Fm$\bar{3}$m Rb$_{2}$O(111)/P3$_{1}$21 GeO$_{2}$(10$\bar{1}$0) junction by r2SCAN+rVV10 with HSE06 band edges => valence band offset (Rb$_{2}$O relative to GeO$_{2}$) 2.49 eV, conduction band offset (Rb$_{2}$O relative to GeO$_{2}$) -0.19 eV
R3m InSe(0001)/P$\bar{3}$m1 MgO$_{2}$H$_{2}$(0001) junction by r2SCAN+rVV10 with HSE06 band edges => valence band offset (InSe relative to MgO$_{2}$H$_{2}$) 0.01 eV, conduction band offset (InSe relative to MgO$_{2}$H$_{2}$) -5.41 eV